DFT results

At the PBEsol level, Zr3NbN4 in R-3m shows an average DOS within approximately ±0.4 eV of the Fermi level of 0.366 states/eV per atom.
According to TM, ScRhNiZn in F-43m has an average DOS within approximately ±0.4 eV of the Fermi level of 0.475 states/eV per atom.
According to r2SCAN, a neutral Pd vacancy in Y2Pd2Ga3 in C2/m (28-atom cell) has an average DOS within approximately ±0.4 eV of the Fermi level of 0.555 states/eV per atom.
According to HSE06, a neutral Pd vacancy (site 3 of 3) in LaPd6Cu6 in C2/m (26-atom cell) has an average DOS within approximately ±0.4 eV of the Fermi level of 0.245 states/eV per atom.
At the HSE06 level, a substitutional Ti impurity at the Hf site in Hf₂Ge in #140 (1 in 16) shows an average DOS within approximately ±0.4 eV of the Fermi level of 0.302 states/eV per atom.
At the LDA level, Zr6MnS2 in P31m shows an average DOS within approximately ±0.4 eV of the Fermi level of 0.837 states/eV per atom, a spin polarization near the Fermi level of -1.47 % and a maximum atom-resolved spin moment of 0.606 μ_B.
According to BEEF-vdW, Ge substituting for Al in TiMo6Al in Pm-3 (1 in 4) has an average DOS within approximately ±0.4 eV of the Fermi level of 0.720 states/eV per atom.
According to PBEsol, a neutral Na vacancy in RuNa₂F₆ in #162 (27-atom cell) has an average DOS within approximately ±0.4 eV of the Fermi level of 0.454 states/eV per atom, a spin polarization near the Fermi level of -99.89 %, a total magnetization of the cell of 7 μ_B and a maximum atom-resolved spin moment of 1.407 μ_B.
At the MVS level, Ca6Mg5Al in Immm shows an average DOS within approximately ±0.4 eV of the Fermi level of 0.611 states/eV per atom.
According to LDA, TaFe in Pm-3m has an average DOS within approximately ±0.4 eV of the Fermi level of 0.892 states/eV per atom, a spin polarization near the Fermi level of 50.09 % and a maximum atom-resolved spin moment of 1.014 μ_B.
At the PBEsol level, a neutral Ag vacancy in Sc2MnAgC in P4/mmm (30-atom cell) (remark: not the ground state; doubtful: the cells may be in different spin or electronic states, so their differences needn't come from the stated change) shows an average DOS within approximately ±0.4 eV of the Fermi level of 0.811 states/eV per atom, a spin polarization near the Fermi level of -19.40 %, a total magnetization of the cell of 8.097 μ_B and a maximum atom-resolved spin moment of 1.981 μ_B.
According to MS1, Ir₃MoTa₂ in #26 has an average DOS within approximately ±0.4 eV of the Fermi level of 0.577 states/eV per atom.